According to rev-vdW-DF2, Br₆Mg₂V in C2/m, No. 12 (remark: doubtful: differences from other cells or methods may come from unequal k-meshes, smearings or other settings) has a mean electron mass of 1.70 electron masses.

According to r2SCAN+rVV10, CoRh3Te4Br4 in R3m (remark: doubtful: two programs disagree under rVV10) has a mean electron mass of 0.60 electron masses.

According to mTASK, As₃Cd₄P₅ in P1, No. 1 has a mean electron mass of 0.66 electron masses.

According to AM05, Y4N2S2Se in C2/m has a mean electron mass of 1.11 electron masses.

At the HSE level, a 2D slab of As₂GeTe₄ in R3̄m, No. 166 (2 monolayers) shows a mean electron mass of 0.06 electron masses.

According to r²SCAN, Zn2GeSi2O8 in C2/m has a mean electron mass of 0.37 electron masses.

At the r2SCAN+D3(BJ) level, a 2D slab of AlPSe₃ in R3, No. 146 (1 ML) (remark: doubtful) shows a mean electron mass of 0.24 electron masses.

According to TASK, Ga₂MgS₂Se₂ in P1, No. 1 has a mean electron mass of 0.38 electron masses.

At the GGA-PBEsol level, AgBaBiS₃ in P2₁/m, No. 11 shows a mean electron mass of 0.37 electron masses.

According to OFR2, Al2In2PAsSb2 in Amm2 has a mean electron mass of 0.11 electron masses.

At the LDA level, P₂S₆Ti in R3, No. 146 shows a mean electron mass of 1.67 electron masses.

At the LDA level, a sheet of W3Mo2S7Se3 in Cm (2 layers) shows a mean electron mass of 0.42 electron masses.

According to r²SCAN, a 2D slab of Mo₄S₄Se₆W in Cm, No. 8 (1 ML) has a mean electron mass of 0.46 electron masses.

According to LDA, GeO₈Zn₆ in Fm3̄m, No. 225 has a mean electron mass of 0.24 electron masses.

According to rev-vdW-DF2, I₃NbTe in P2/c, No. 13 has a mean electron mass of 0.93 electron masses.

At the LAK level, NbIrCuAl in F-43m (remark: doubtful: the gap is so narrow that the bands may be inverted) shows a mean electron mass of 0.32 electron masses.

According to HSE06+D3(BJ), a 2D slab of Ga₂Se₃ in C2/m, No. 12 (1 ML) has a mean electron mass of 0.20 electron masses.

At the r2SCAN+D3(BJ) level, Ba₃O₈Pb₅ in I4mm, No. 107 shows a mean electron mass of 0.92 electron masses.

According to GGA-PBEsol, FGaMoO₄ in P4/nmm, No. 129 has a mean electron mass of 1.41 electron masses.

According to GGA-PBEsol, Cu3Sc2AlSiSe8 in P-4 has a mean electron mass of 0.54 electron masses.

At the LDA level, MgMoO₄ in P4/nbm, No. 125 shows a mean electron mass of 1.18 electron masses.

According to vdW-DF3-opt2, BrF₆HgP in P1, No. 1 has a mean electron mass of 0.45 electron masses.

According to LDA, Cl₆MnSnTl₂ in R3̄, No. 148 (remark: not the ground state) has a mean electron mass of 0.76 electron masses.

At the r²SCAN level, AsCd₂Cs₄Mg₂Sb₃ in Fmm2, No. 42 shows a mean electron mass of 0.20 electron masses.